{"formula": "η-TiNi3(0001)", "case": "slab thickness = 14.6 Å", "xc": "r2SCAN+rVV10", "remark": "doubtful: it includes the strain energy of another functional's geometry", "specific surface energy [J m⁻²]": 2.6}
{"formula": "rhombohedral ordered MgGe0.5Si0.5O3", "sg": "R3", "case": "neutral vacant Mg site (site 2 of 2), 40-atom simulation cell, with respect to the elemental phases", "xc": "MACE-MPA-0 (machine-learned potential)", "formation enthalpy [eV]": 7.1}